Calculated properties

| compound | symmetry | system | theory | average nearest-neighbor distance [Å] | mean bond length between the P site and its 3 nearest neighbours [Å] |
|---|---|---|---|---|---|
| CsP4F13 | I-4 | lattice parameters set to CsAs4F13 values | DFT (PBEsol) | 1.735 | 1.610 |